Simulation summary

According to HSE06, Ca₄La₃YIr₄Zn₄ in C2, no. 5 has a density of states within about 0.4 eV of the Fermi energy of 0.526 states/eV per atom and a mixing energy relative to CaLaIrZn and CaYIrZn in the Amm2 structure of 1.284 meV atom⁻¹.
According to BEEF-vdW, a neutral Te monovacancy (V(Te)) (site 2 of 2) in Y₈PtGe₃Te₄ in R-3m, no. 166 (calculated in a cell of 32 atoms) has a density of states within about 0.4 eV of the Fermi energy of 0.515 states/eV per atom.
At the PBEsol level, a substitutional vanadium impurity at the Mn site in manganese ditelluride in Pa-3, no. 205 (1/8 substitution) shows a density of states within about 0.4 eV of the Fermi energy of 0.837 states/eV per atom, a spin polarization ratio near the Fermi energy of -63.93 %, a net spin magnetic moment per cell of 10.72 μB and a highest spin moment of any atom of 2.007 μB.
At the r2SCAN+D3(BJ)-ATM level, a substitutional Ba impurity at the Sr site (Ba(Sr)) in SrYIr₄ in F-43m, no. 216 (1/4 substitution) shows a density of states within about 0.4 eV of the Fermi energy of 0.725 states/eV per atom.
At the PBEsol level, Mn₃FePt₄Ni₅ in Cm, no. 8 (remark: not the ground state) shows a density of states within about 0.4 eV of the Fermi energy of 1.002 states/eV per atom, a spin polarization ratio near the Fermi energy of 4.68 %, a highest spin moment of any atom of 3.251 μB and a mixing energy relative to Fe₄Pt₄Ni₅ and Mn₄Pt₄Ni₅ in the I4/m structure of 0.051 meV atom⁻¹.
According to MVS, tantalum disilicide in P3₁12, no. 151 has a density of states within about 0.4 eV of the Fermi energy of 0.260 states/eV per atom.
According to OFR2, a substitutional Ru impurity at the Si site (Ru(Si)) in Co₃Si in P6₃/mmc, no. 194 (1/6 substitution) has a density of states within about 0.4 eV of the Fermi energy of 1.293 states/eV per atom.
According to LDA, a substitutional B impurity at the C site (B(C)) (site 2 of 7) in TiHf₅NbC₇ in Cm, no. 8 (1/21 substitution) has a density of states within about 0.4 eV of the Fermi energy of 0.196 states/eV per atom.
At the PBEsol level, a substitutional Hf impurity at the W site (Hf(W)) (site 2 of 2) in Ti₃Nb₂W₂N₇ in P3m1, no. 156 (12.5% Hf-doped) shows a density of states within about 0.4 eV of the Fermi energy of 0.396 states/eV per atom.
According to PBEsol, paramontroseite vanadium dioxide has a density of states within about 0.4 eV of the Fermi energy of 0.511 states/eV per atom, a spin polarization ratio near the Fermi energy of 86.11 % and a highest spin moment of any atom of 0.840 μB.
At the r2SCAN level, Ti2NbAl9 in Immm shows a density of states within about 0.4 eV of the Fermi energy of 0.346 states/eV per atom.
According to r2SCAN, a substitutional Te impurity at the P site (Te(P)) in TiNi₄P₂ in P4₂/mnm, no. 136 (1/8 substitution) has a density of states within about 0.4 eV of the Fermi energy of 0.733 states/eV per atom.
According to r2SCAN-L, neutral B in an interstitial position (Bᵢ) in LaAg₆Al₆ in C2/m, no. 12 (calculated in a cell of 26 atoms) has a density of states within about 0.4 eV of the Fermi energy of 0.296 states/eV per atom.
According to r2SCAN+SOC, a neutral La monovacancy (V(La)) in La₂PdZnAs₂O₂ in P-4m2, no. 115 (calculated in a cell of 32 atoms) has a density of states within about 0.4 eV of the Fermi energy of 0.356 states/eV per atom.
According to HISS, a substitutional Ge impurity at the Si site (Ge(Si)) (8-fold site) in Ru₅Si₃ in Pbam, no. 55 (1/12 substitution) has a density of states within about 0.4 eV of the Fermi energy of 0.368 states/eV per atom.
At the HSE06 level, Se substituting for Te in LaYBiTe in R3m (1 in 7) shows a density of states within about 0.4 eV of the Fermi energy of 0.375 states/eV per atom.
According to PBEsol, a substitutional Sn impurity at the In site (Sn(In)) in Mg₂Pd₉In in P4/mmm, no. 123 (1/4 substitution) has a density of states within about 0.4 eV of the Fermi energy of 0.831 states/eV per atom.
According to BEEF-vdW, HfZr₅N₆ in P-6m2, no. 187 has a density of states within about 0.4 eV of the Fermi energy of 0.264 states/eV per atom.
According to PBEsol, a substitutional Al impurity at the Sc site (Al(Sc)) in ScBiRu₂O₆ in R3, no. 146 (1/4 substitution) (remark: doubtful: the average over energy may be far from the value at the Fermi level itself, and can even change the other way) has a density of states within about 0.4 eV of the Fermi energy of 0.609 states/eV per atom.
At the PBEsol level, Mg₂Zr₆Co₅Ru₃ in Pm, no. 6 shows a density of states within about 0.4 eV of the Fermi energy of 0.576 states/eV per atom, a spin polarization ratio near the Fermi energy of 7.94 %, a highest spin moment of any atom of 0.390 μB and a mixing energy relative to MgZr₃Ru₄ and MgZr₃Co₄ in the R-3m structure of -4.55 meV atom⁻¹.
According to HSE06, D019 Ni₃In has a density of states within about 0.4 eV of the Fermi energy of 0.376 states/eV per atom, a spin polarization ratio near the Fermi energy of -36.59 % and a highest spin moment of any atom of 0.700 μB.
At the PBEsol+SOC level, sudovikovite (platinum diselenide) shows a density of states within about 0.4 eV of the Fermi energy of 0.260 states/eV per atom.
At the optB88-vdW level, Pd₄Si in Fdd2, no. 43 shows a density of states within about 0.4 eV of the Fermi energy of 0.486 states/eV per atom.
At the r2SCAN+SOC level, neutral Si on the Sn site (Si(Sn)) (next to 1 C) in Sn₂Si₄C₃Ge₃ in P1, no. 1 (calculated in a cell of 24 atoms) shows a density of states within about 0.4 eV of the Fermi energy of 0.138 states/eV per atom.